According to r2SCAN, with a whole hole, YSI [Pmmn] (element: S, hole: whole) has a S K-edge E_0 (first inflection, FCH) of 2470.6 eV, a position of the first S K-edge XANES peak (full core hole) of 2473.8 eV, a X-ray absorption cross section at the first maximum of the sulfur K edge in the full-core-hole approximation of 0.126 Mb and a position of the most intense feature in the sulfur K-edge spectrum calculated with a full 1s hole of 2475.9 eV.
At the r2SCAN, with a whole hole level, ZrSBr [Pmmn] (element: S, hole: whole) shows a S K-edge E_0 (first inflection, FCH) of 2470.2 eV, a position of the first S K-edge XANES peak (full core hole) of 2473.05 eV, a X-ray absorption cross section at the first maximum of the sulfur K edge in the full-core-hole approximation of 0.130 Mb and a position of the most intense feature in the sulfur K-edge spectrum calculated with a full 1s hole of 2478.4 eV.
At the r2SCAN, with a whole hole level, stannite InZn2CuS4 (element: S, hole: whole) shows a S K-edge E_0 (first inflection, FCH) of 2471.2 eV, a position of the first S K-edge XANES peak (full core hole) of 2473.6 eV, a X-ray absorption cross section at the first maximum of the sulfur K edge in the full-core-hole approximation of 0.143 Mb and a position of the most intense feature in the sulfur K-edge spectrum calculated with a full 1s hole of 2473.6 eV.
According to r2SCAN, with a whole hole, AgRb2PS4 [P-1] (element: S, hole: whole) has a S K-edge E_0 (first inflection, FCH) of 2470.8 eV, a position of the first S K-edge XANES peak (full core hole) of 2471.3 eV, a X-ray absorption cross section at the first maximum of the sulfur K edge in the full-core-hole approximation of 0.144 Mb and a position of the most intense feature in the sulfur K-edge spectrum calculated with a full 1s hole of 2471.3 eV.
At the r2SCAN, with a whole hole level, CsPO2S [P-1] (element: S, hole: whole) shows a S K-edge E_0 (first inflection, FCH) of 2471.9 eV, a position of the first S K-edge XANES peak (full core hole) of 2472.4 eV, a X-ray absorption cross section at the first maximum of the sulfur K edge in the full-core-hole approximation of 0.195 Mb and a position of the most intense feature in the sulfur K-edge spectrum calculated with a full 1s hole of 2472.4 eV.